Task: estimate the r²SCAN+rVV10 result for the (321) surface of Nb5GeSb2 (I4/mcm).
Answer: surface energy per unit area 1.80 J/m²

Q: What does r²SCAN give for the monoclinic Cu1 Hf1 Zr1(10-1) surface (C2/m, No. 12)?
A: The surface energy per unit area is 2.12 J/m².

Q: What does r²SCAN give for the chalcopyrite zinc tin diphosphide(001) surface (I-42d, No. 122)?
A: The surface energy per unit area is 0.86 J/m².

Task: estimate the r²SCAN result for the (11-23) surface of RhBO3 (P6322) (remark: may be polar).
Answer: surface energy per unit area 1.71 J/m²

Q: What does r²SCAN give for the tetragonal Cu2 Ga8 La1(101) surface (I4/mmm, No. 139)?
A: The surface energy per unit area is 0.93 J/m².

Q: What does r²SCAN give for the monoclinic S1 Te8(111) surface (C2, No. 5)?
A: The surface energy per unit area is 0.09 J/m².

Task: estimate the r²SCAN+rVV10 result for the (112) surface of Ag2AuGe5P6 (I-42m) (remark: may be polar).
Answer: surface energy per unit area 1.04 J/m²

Task: estimate the r²SCAN result for the cubic pyrochlore bismuth pyrotitanate(211) surface (remark: perhaps lowered by a distortion).
Answer: surface energy per unit area 0.76 J/m²